formula & space group & system & functional & remark & result \\
\hline
bare Cu(100) & - & C atom (bonded to 3 H and C) of intact adsorbed EtSH, coverage 0.99 per nm² & r²SCAN ΔSCF on r²SCAN+rVV10 geometries & not checked against measurements & initial-state part of the C 1s shift (relative to C bonded to 3 H and C in gaseous EtSH, after adding the adsorbate-free surface's work function) 1.19 eV \\
bare Ge(100) p(2×2) surface with tilted dimers & - & C atom (bonded to H, 2 C and Hf; one of 5 alike) of intact adsorbed HfCp(NMe2)3, surface concentration Γ = 0.78 nm⁻² & r²SCAN ΔSCF on r²SCAN+rVV10 geometries & not checked against measurements; partly dissociated, with a bond stretched by over 18% & initial-state part of the C 1s shift (relative to C bonded to H, 2 C and Hf in gaseous HfCp(NMe2)3) 1.70 eV \\
OH-terminated anatase TiO$_2$(001) (4.7 terminal OH nm⁻²) & - & C atom (bonded to 2 O and C) of intact adsorbed EtCOOH, surface concentration Γ = 0.78 nm⁻² & r²SCAN ΔSCF on r²SCAN+rVV10 geometries & not checked against measurements; the real surface's full reconstruction is left out & initial-state part of the C 1s shift (relative to C bonded to 2 O and C in gaseous EtCOOH) 1.46 eV \\
beta-gallium sesquioxide & #12 & pair made of O-site C and Ga-site Li (C$_{O}$–Li$_{Ga}$), charge +2, on the O site with 3 Ga at 1.84 to 1.94 Å, the O site with 4 Ga at 1.87 to 2.07 Å and the Ga site with 6 O at 1.94 to 2.08 Å, atom: C with 2 O at 1.29 to 1.30 Å, 1 Ga at 2.12 Å and 1 Li at 2.39 Å, part of the defect & r²SCAN ΔSCF & such values missed their lab check & initial-state part of the C 1s shift (relative to interstitial C at charge +4) -2.77 eV \\
α-Al2O3 & R-3c & C on O's site next to Mg on Al's site, charge +1, atom: C with 2 O at 1.55 to 1.59 Å, 2 Al at 2.02 to 2.06 Å and 1 Mg at 2.13 Å, part of the defect & r²SCAN ΔSCF & such values missed their lab check & initial-state part of the C 1s shift (relative to C on Al's site at charge +1) -5.42 eV \\
Cu$_2$O(111) (clean surface) & - & C atom (in C6H16NSi; bonded to H, N and 2 C; one of 2 alike) of reacted SiH3(NiPr2) (split into C6H16NSi (on Cu and O) and H (on Cu)), surface concentration Γ = 0.81 nm⁻² & r²SCAN ΔSCF on r²SCAN+rVV10 geometries & not checked against measurements; another termination may be more stable; the surface is metastable, as it has a lower form; includes a rearrangement of the slab; other products may be lower & initial-state part of the C 1s shift (relative to C bonded to H, N and 2 C in gaseous SiH3(NiPr2)) 1.52 eV \\
bare zinc-blende ZnS(110) & - & C atom (bonded to H and 2 C; one of 3 alike) of intact adsorbed pyridine, surface concentration Γ = 0.82 nm⁻² & r²SCAN ΔSCF on r²SCAN+rVV10 geometries & not checked against measurements & initial-state part of the C 1s shift (relative to C bonded to H and 2 C in gaseous pyridine, a mean over 3 such atoms) 1.32 eV \\
TiN(100) (clean surface) & - & C atom (bonded to 3 H and Al; one of 2 alike) of intact adsorbed AlHMe2, surface concentration Γ = 0.86 nm⁻² & r²SCAN ΔSCF on r²SCAN+rVV10 geometries & not checked against measurements & initial-state part of the C 1s shift (relative to C bonded to 3 H and Al in gaseous AlHMe2, after adding the adsorbate-free surface's work function) -0.18 eV \\
OH-terminated m-HfO$_2$($\bar{1}$11) (terminal OH: 2.3 nm⁻², bridging OH: 2.3 nm⁻²) & - & C atom (in C4FeO4; bonded to O and Fe; one of 4 alike) of the adsorbed product of the step Fe(CO)5 → Fe(CO)4* + CO, surface concentration Γ = 0.76 nm⁻² & r²SCAN ΔSCF on r²SCAN+rVV10 geometries & not checked against measurements; the product may have lower forms & initial-state part of the C 1s shift (relative to C bonded to O and Fe in gaseous Fe(CO)5, a mean over 5 such atoms) -0.30 eV \\